{"formula": "ordered Cs0.5K0.25Rb0.25Mg0.5Cd0.5Sb", "sg": "Fmm2, no. 42", "case": "+2.4% uniaxial strain along [100]", "xc": "GGA-PBEsol", "computed band gap [eV]": 0.2}
{"formula": "AgGa4Zn5", "sg": "R-3m, no. 166", "xc": "HSE12s", "computed band gap [eV]": 0.0}
{"formula": "O3PbTi", "sg": "Amm2, no. 38", "xc": "GLLB-SC", "mean electron mass [electron masses]": 1.04}
{"formula": "O3RbRu", "sg": "R-3m, no. 166", "xc": "SevenNet-l3i5 (machine-learned potential)", "volume [Å³ per atom]": 16}
{"formula": "Hg2In3Li3Se8", "sg": "P-4, no. 81", "xc": "GGA-PBEsol", "bulk modulus [GPa]": 37}
{"formula": "Co7Ti3", "sg": "C2/m, no. 12", "xc": "MACE-MPA-0 (machine-learned potential)", "energy of formation [eV per atom]": -0.3}
{"formula": "F6FeMn", "sg": "R-3, no. 148", "xc": "BLYP", "remark": "not the ground state", "computed band gap [eV]": 0.0}
{"formula": "ordered Hg0.5Zn0.5Se0.5Te0.5", "sg": "Cc, no. 9", "xc": "r2SCAN meta-GGA", "volume [Å³ per atom]": 29}
{"formula": "CaMoSe4", "sg": "I41/a", "xc": "LC-ωPBE", "computed band gap [eV]": 4.9}
{"formula": "Te3Ti", "sg": "P4/mmm, no. 123", "xc": "SevenNet-l3i5 (machine-learned potential)", "volume [Å³ per atom]": 27}
{"formula": "Mo5Nb3", "sg": "Imm2, no. 44", "xc": "DFT-LDA", "computed band gap [eV]": 0.0}
{"formula": "Co4Cu3Ti", "sg": "I4/mmm, no. 139", "case": "at 9 GPa", "xc": "PET-OMat-S (machine-learned potential)", "volume [Å³ per atom]": 11}
{"formula": "CoPt2Ni5", "sg": "I4/mmm", "case": "+0.75% uniaxial strain along [001]", "xc": "DFT-LDA", "net moment [μB per atom]": 0.7}
{"formula": "N2Sc3Si", "sg": "P6_3/mmc, no. 194", "case": "at 6 GPa", "xc": "DFT-LDA", "density of states within about 0.4 eV of the Fermi level [states/eV per atom]": 0.202}
{"formula": "Fe5Tl", "sg": "P4/mmm, no. 123", "xc": "HSE06 hybrid DFT", "net moment [μB per atom]": 2.4}
{"formula": "ordered In0.2Al0.8P0.4As0.6", "sg": "Imm2, no. 44", "case": "on the lattice of InGa4P2As3", "xc": "r2SCAN meta-GGA", "computed smallest direct gap [eV]": 1.316}
{"formula": "Cd2Cu2PAs", "sg": "P-6m2", "case": "on the lattice of Ca2Cu2PAs", "xc": "DFT-LDA", "computed band gap [eV]": 0.0}
{"formula": "Cu2HfSSe2", "sg": "C2/m, no. 12", "xc": "MACE-MPA-0 (machine-learned potential)", "remark": "without LO-TO splitting", "top optical phonon [cm⁻¹]": 284}
{"formula": "Mn2O7P2", "sg": "C2/m, no. 12", "case": "on the lattice of Co2P2O7", "xc": "r2SCAN meta-GGA", "mean distance to the nearest neighbour [Å]": 1.615, "mean distance from the Mn site to its 6 nearest neighbours [Å]": 2.138}
{"formula": "Ti3Ru3Si2Ge", "sg": "P-6", "xc": "GGA-PBEsol", "volume [Å³ per atom]": 14}
{"formula": "WPd3Cu2", "sg": "P4/mmm", "case": "-1% biaxial strain in the (001) plane", "xc": "r2SCAN meta-GGA", "density of states within about 0.2 eV of the Fermi level [states/eV per atom]": 0.552, "energy relative to the unstrained cell [meV/atom]": 1.628, "mean in-plane stress, positive in tension [GPa]": -2.053}
{"formula": "C16H28CuN2O2", "sg": "C2/c, no. 15", "xc": "mBEEF", "net moment [μB per atom]": 0.0}
{"formula": "CuGa3Sc2", "sg": "P3m1, no. 156", "xc": "AM05", "density of states within about 0.2 eV of the Fermi level [states/eV per atom]": 0.273}
{"formula": "HfZr2PdNi3Sb4", "sg": "Pm", "xc": "DFT-LDA", "density of states within about 0.4 eV of the Fermi level [states/eV per atom]": 0.497}